Calculations on SiH3N(CH3)2 + HCl → SiH3Cl + HN(CH3)2 (gas-phase protonolysis) with transition-state theory with Eckart tunneling on ωB97M-V//ωB97X-D3(BJ) (remark: this method missed its lab check on rates; overstated, as the saddle lies below the reactants) yield a log₁₀ of the second-order rate constant (cm³ molecule⁻¹ s⁻¹) in the infinite-pressure limit at 100 °C of -11.3, a log₁₀ of the second-order rate constant (cm³ molecule⁻¹ s⁻¹) in the infinite-pressure limit at 200 °C of -11.8, a log₁₀ of the second-order rate constant (cm³ molecule⁻¹ s⁻¹) in the infinite-pressure limit at 300 °C of -12.2 and a log₁₀ of the second-order rate constant (cm³ molecule⁻¹ s⁻¹) in the infinite-pressure limit at 400 °C of -12.4.